DFT results

A neutral Al vacancy in La3Al2GaO9 (P-3m1) (45-atom cell) was studied in WC, where its net spin moment of the cell equals 3 μB and its largest spin moment on one atom equals 0.380 μB. An aluminum substitutional on germanium in Li4Ag2ZnGe (R3m) (1 in every 4 substituted) was studied in PBEsol, where its density of states within about 0.4 eV of the Fermi level equals 0.268 states/eV per atom.